Simulation summary

Formula; Space group; System; Theory; Remark; Result
BeLi2Sb2Zn; P-4m2; -; r2SCAN meta-GGA; -; "mean phonon thermal conductivity κph at a temperature of 300 K 5.317 W/m·K; κL perpendicular to c at 300 K 5.639 W/m·K; lattice contribution to the c-axis thermal conductivity at 300 K 4.673 W/m·K; mean κ_lat of the monoisotopic crystal at T = 300 K 5.417 W/m·K"
InRu2Ta; Fm-3m; on the lattice of TaRu2Al; r2SCAN meta-GGA; -; average DOS within approximately ±0.2 eV of the Fermi level 0.113 states/eV per atom
In6PSb3As2; C2; -; AM05; doubtful: it includes the strain energy of another functional's geometry; mixing enthalpy with respect to C222 In6PAs5 and C222 In6PSb5 7.837 meV/atom
LaCoC2; Amm2; -; DFT (PBEsol); -; "average DOS within approximately ±0.2 eV of the Fermi level 0.397 states/eV per atom; mean carrier speed at the Fermi energy 2.047 10⁵ m/s"
FePdNi4; F-43m; -; WC; -; "average DOS within approximately ±0.2 eV of the Fermi level 1.161 states/eV per atom; spin polarization around the Fermi energy -42.32 %; maximum atom-resolved spin moment 3.085 μB"
C3Nb3Ta2V; P3m1; -; BEEF-vdW; -; formation energy per atom -0.53 eV/atom
BIn2P3; I-4m2; -; PET-OMAD-S (machine-learned potential); -; "frequency of the lowest Γ-point optical mode (negative values denote imaginary frequencies) 53.56 cm^-1; mean phonon thermal conductivity κph at a temperature of 300 K 13.42 W/m·K; κL perpendicular to c at 300 K 15.38 W/m·K; mean κ_lat of the monoisotopic crystal at T = 300 K 13.51 W/m·K"
Rb2WO2F4; C2/m; -; r2SCAN meta-GGA; -; mean atomic volume 16.7 A^3/atom
Ce3NaRb2S6; C2/m; -; SOGGA11; -; mean atomic volume 29.6 A^3/atom
CuPtW; P4/nmm; -1% biaxial strain in the (110) plane; r2SCAN meta-GGA; -; strain perpendicular to the (110) plane 1.214 %
BeCl6GeK2; R3; -; MS-B86bl; -; mean atomic volume 37.0 A^3/atom
Ba2PbSSe3Sn; Pm; on the lattice of Ba2CaSnSe3S; PET-MAD-S 1.6 (machine-learned potential); without LO-TO splitting; highest optical phonon frequency at Γ 199 cm^-1
Ca2SSe2Zn; Cmc2_1; -; MACE-MPA-0 (machine-learned potential); -; mean atomic volume 28.3 A^3/atom
Hf2Sn3W; R-3m; -; DFT (PBEsol); -; frequency of the lowest Γ-point optical mode (negative values denote imaginary frequencies) -80.99 cm^-1
AlAsIn2P2; I-4m2; -; rSCAN; -; calculated energy gap 1.32 eV
manganese hexafluorotitanate; Fm-3m; -; WC; -; frequency of the lowest Γ-point optical mode (negative values denote imaginary frequencies) -33.56 cm^-1